First-principles data

DFT (PBE) run on In2PSb [R3m] (remark: doubtful) finished: density of states within about 0.2 eV of the Fermi energy = 0.043 states/eV per atom
PW91 run on cubic palladium diselenide (010), t_film = 12.5 Å finished: density of states within about 0.2 eV of the Fermi energy = 0.457 states/eV per atom
r2SCAN+SOC run on GaPt, slab model of the (110) surface, thickness ≈ 10 Å finished: density of states within about 0.2 eV of the Fermi energy = 0.343 states/eV per atom
DFT-LDA run on As₂I₂MoW [Pm], 2D sheet, number of layers: 1 finished: density of states within about 0.2 eV of the Fermi energy = 0.426 states/eV per atom
revPBE run on SrSnP [P4/nmm] finished: density of states within about 0.2 eV of the Fermi energy = 0.259 states/eV per atom
MS2 run on MoS₂Se₂Ta [Cm], 2D sheet, 2 layers thick finished: density of states within about 0.2 eV of the Fermi energy = 0.499 states/eV per atom
DFT (PBEsol) run on N₂TiZr (010) [Pmmn], t_film = 6.6 Å finished: density of states within about 0.2 eV of the Fermi energy = 0.380 states/eV per atom
r2SCAN+rVV10 run on CPb₃Si₂ (100) [I4̄m2], t_film = 4.1 Å finished: density of states within about 0.2 eV of the Fermi energy = 0.167 states/eV per atom
DFT (PBE) run on hcp iridium (112̄0) [P6₃/mmc], t_film = 5.5 Å finished: density of states within about 0.2 eV of the Fermi energy = 1.684 states/eV per atom
revPBE run on fluorite-type CoSi2 [Fm-3m] finished: density of states within about 0.2 eV of the Fermi energy = 0.339 states/eV per atom, average band velocity magnitude at EF = 7.500 10⁵ m/s
DFT (PBE) run on B2 AlPd (remark: doubtful: the run may have ended in a false, metastable or unconverged electronic or spin state) finished: density of states within about 0.2 eV of the Fermi energy = 0.469 states/eV per atom, average band velocity magnitude at EF = 5.870 10⁵ m/s
r2SCAN+rVV10 run on In [I-43d], (001) surface, 9.0 Å film (remark: doubtful) finished: density of states within about 0.2 eV of the Fermi energy = 0.408 states/eV per atom
DFT (PBEsol) run on GeSn [R3̄m] (remark: doubtful) finished: density of states within about 0.2 eV of the Fermi energy = 0.068 states/eV per atom
DFT (PBE) run on CoFe (112̄0) [R3̄m], t_film = 7.5 Å finished: density of states within about 0.2 eV of the Fermi energy = 1.174 states/eV per atom, spin polarization near the Fermi level = -63.73 %, highest spin magnetic moment among all atomic sites = 2.902 Bohr magnetons
DFT (PBE) run on CN₂TaW₂ (010) [Amm2], t_film = 13.2 Å finished: density of states within about 0.2 eV of the Fermi energy = 0.284 states/eV per atom
r2SCAN meta-GGA run on anatase IrO2 [I41/amd] finished: density of states within about 0.2 eV of the Fermi energy = 0.580 states/eV per atom
BLYP run on MoPt, (100) film, about 11 Å thick ({0001} on the underlying hexagonal axes), with Co for the outermost Mo finished: density of states within about 0.2 eV of the Fermi energy = 1.150 states/eV per atom, spin polarization near the Fermi level = -30.56 %, highest spin magnetic moment among all atomic sites = 1.790 Bohr magnetons
DFT (PBEsol) run on Pt2GeSi [P21/m], (010) surface, 5.5 Å film finished: density of states within about 0.2 eV of the Fermi energy = 0.472 states/eV per atom
r2SCAN meta-GGA run on TiSTe [P3m1] (remark: doubtful) finished: density of states within about 0.2 eV of the Fermi energy = 0.319 states/eV per atom
DFT-LDA run on TiC [P63/mmc] finished: density of states within about 0.2 eV of the Fermi energy = 0.122 states/eV per atom
DFT (PBE) run on NiAs-type chromium(II) telluride (101̄0) [P6₃/mmc], t_film = 14.3 Å finished: density of states within about 0.2 eV of the Fermi energy = 0.478 states/eV per atom, spin polarization near the Fermi level = 55.36 %, highest spin magnetic moment among all atomic sites = 3.725 Bohr magnetons
revPBE run on copper (110), t_film = 5.0 Å (remark: doubtful) finished: density of states within about 0.2 eV of the Fermi energy = 0.404 states/eV per atom
DFT (PBEsol) run on epsilon-Cu3Sn [Pmmn], (100) surface, 4.3 Å film finished: density of states within about 0.2 eV of the Fermi energy = 0.511 states/eV per atom
r2SCAN meta-GGA run on α-hafnium metal (101̄0), t_film = 5.5 Å finished: density of states within about 0.2 eV of the Fermi energy = 1.401 states/eV per atom